Computed values

Crystal & Space group & Case & Functional & Remark & Axial ⁹¹Zr hyperfine coupling b (A∥ = a + 2b) [MHz] \\
\hline
monoclinic ZrO2 & - & N–N defect pair (N_{O}–N_{O}), charge +1, spin 1/2, on the O site with 3 Zr at a mean 2.09 Å and the O site with 3 Zr at a mean 2.09 Å, about C1 symmetry, nucleus: Zr with 6 O at 2.09 to 2.27 Å and 1 N at 2.22 Å, 3.03 Å from the atom with the most spin & HSE06 & the isotropic part lacks core polarization & -6.27 \\
HfZrO4 & Pc & F on O's site next to Ga on Hf's site, polar orthorhombic phase, Hf and Zr in alternate (001) planes, charge +1, spin 1/2, on the O site with 2 Hf and 1 Zr at a mean 2.11 Å, about C1 symmetry, nucleus: Zr with 7 O at 2.02 to 2.37 Å, 2.37 Å from the atom with the most spin & DD-PBE0 on HSE06 geometries & a lower, rearranged state exists; the isotropic part lacks core polarization & 0.31 \\
alpha-Al2O3 & R-3c & Ge on Al's site next to Zr on Al's site, charge +1, spin 1/2, about C3 symmetry, nucleus: Zr with 6 O at 2.04 to 2.08 Å, part of the defect, 2.74 Å from the atom with the most spin & r2SCAN on HSE06 geometries & this charge is never the stable one; the isotropic part lacks core polarization; in a test radical the isotropic part was over 25% off the all-electron value & -1.88 \\
monoclinic HfO2 & - & S–Zr defect pair (S_{O}–Zr_{Hf}), charge +1, spin 1/2, on the O site with 3 Hf at a mean 2.08 Å, about C1 symmetry, nucleus: Zr with 6 O at 2.04 to 2.23 Å and 1 S at 2.89 Å, part of the defect, 2.89 Å from the atom with the most spin & PBEsol on HSE06 geometries & this charge is never the stable one; the isotropic part lacks core polarization & -2.96 \\
α-quartz SiO2 & P3221 & Zr on Si's site next to interstitial Cu, charge 0, spin 1/2, about C1 symmetry, nucleus: Zr with 4 O at 1.93 to 2.00 Å and 1 Cu at 2.61 Å, part of the defect, 2.61 Å from the atom with the most spin & PBEsol on HSE06 geometries & hardly checked against measurements for such a metal; this charge is never the stable one; the isotropic part lacks core polarization & -10.2 \\
zircon (ZrSiO4) & - & N–N defect pair (N_{O}–N_{O}), charge -1, spin 1/2, about C1 symmetry, nucleus: Zr with 2 N at 2.04 to 2.26 Å and 6 O at 2.17 to 2.38 Å, 2.26 Å from the atom with the most spin & r2SCAN on HSE06 geometries & this charge is never the stable one; the isotropic part lacks core polarization; in a test radical the isotropic part was over 25% off the all-electron value & 0.53 \\
wurtzite AlN & P63mc & Ga on Al's site next to Zr on Al's site, charge 0, spin 1/2, about Cs symmetry, nucleus: Zr with 5 N at 2.06 to 2.72 Å, part of the defect and with the most spin & r2SCAN on HSE06 geometries & hardly checked against measurements for such a metal; the orbital term is left out, and may be large; the isotropic part lacks core polarization; in a test radical the isotropic part was over 25% off the all-electron value & 16.0 \\